Calculated properties

unsaturated Si bond on an Si atom bonded to one Ge, one O and one Si near the interface of HfO₂/SiO₂ on Si₀.₅Ge₀.₅(001) with the in-plane lattice constant of Si, 0.6 Å into the Si₀.₅Ge₀.₅ from interface 1, its upper (001) face against SiO₂ by HISS (remark: one site in one model; the same calculation in HSE06 failed its lab check on Si and SiC) → (+1/0) charge transition level above the VBM of Si₀.₅Ge₀.₅ 0.05 eV
near-interface Si dangling bond with three O back-bonds at SiO₂/Si-strained Si₀.₅Ge₀.₅(001), d_int = 3.2 Å (in a-SiO₂, from interface #2) by HSE06 hybrid DFT (remark: one site in one model; one charge is only metastable; this method missed its lab check) → (+1/0) charge transition level above the VBM of Si₀.₅Ge₀.₅ -0.44 eV, trap depth below the Si₀.₅Ge₀.₅ conduction band edge, +1/0 transition 1.18 eV, (+1/0) charge transition level above the a-SiO₂ VBM 4.04 eV, trap depth below the conduction band of amorphous SiO₂, +1/0 transition 3.43 eV, (0/-1) charge transition level above the VBM of Si₀.₅Ge₀.₅ 0.96 eV, trap depth below the Si₀.₅Ge₀.₅ conduction band edge, 0/-1 transition -0.22 eV
near-interface Si vacancy in a pseudomorphic Si₀.₅Ge₀.₅/Si(001) heterostructure, 2.1 Å deep in Si₀.₅Ge₀.₅ from interface 1, site coordinated by 2 Ge and 2 Si by HISS (remark: one site in one model; the same calculation in HSE06 missed its lab check) → (-1/-2) charge transition level above the VBM of Si₀.₅Ge₀.₅ 0.71 eV